DFT results

HgMg3Se4 (P-43m) by PBEsol -> V/N 26.8 Å3/atom
barium hexafluorostannate (BaSnF6) (R-3m) by PET-MAD-S 1.6 (machine-learned potential) -> V/N 15.1 Å3/atom